Computed values

Task: estimate the r²SCAN result for intermetallic Pd$_3$Au$_3$Zn$_2$ (P-62m, no. 189).
Answer: permittivity at 633 nm (ε1) -5.4 and permittivity at 633 nm (ε2) 16

Q: What does r²SCAN+U give for AgCoPtO4 (Imma)?
A: The distance to the next valence band is 0.20 eV.

Task: estimate the r²SCAN + SOC result for SiH$_2$Br$_2$ (Fdd2, no. 43).
Answer: r2SCAN gap with the coupling 5.08 eV

Task: estimate the HSE06 result for AgGa(IO$_3$)$_4$ (P-1, no. 2).
Answer: calculated band gap 4.27 eV